Simulation summary

We ran PBEsol on RuRhAgCu in F-43m and found that its net magnetization is 0.29 μB/atom. When NiWMoAl in F-43m (on the lattice of TiWMoAl) is calculated with r2SCAN (remark: doubtful: the cells may be in different spin or electronic states, so their differences needn't come from the stated change), the net magnetization is 0.25 μB/atom. We ran r2SCAN on TaVC2 in P-6m2 (lattice fixed to that of TaNbC2) and found that its net magnetization is 0.40 μB/atom. When LaNiO3 in R-3c is calculated with PBEsol, the net magnetization is 0.05 μB/atom. When TiCu in Pmma is calculated with PBE, the net magnetization is 0.00 μB/atom. When MoCu2Al in F-43m is calculated with PBEsol, the net magnetization is 0.26 μB/atom. We ran PBEsol on HfTiSi in F-43m and found that its net magnetization is 0.97 μB/atom. We ran LDA on TiNi2Ga in Fm-3m (lattice fixed to that of TiNi2Sn) and found that its net magnetization is 0.00 μB/atom. We ran PBE on Ru3Mo in P4/mmm (lattice fixed to that of W3Mo) and found that its net magnetization is 0.24 μB/atom. When VZrCSi in P4/mmm (lattice fixed to that of HfZrCSi) is calculated with LDA (VWN), the net magnetization is 0.00 μB/atom. We ran r2SCAN on Ru2Ge3 in I4/mmm and found that its net magnetization is 0.26 μB/atom. When CoAl (cobalt aluminide) in Pm-3m (lattice fixed to that of RuAl) is calculated with rev-vdW-DF2, the net magnetization is 0.00 μB/atom.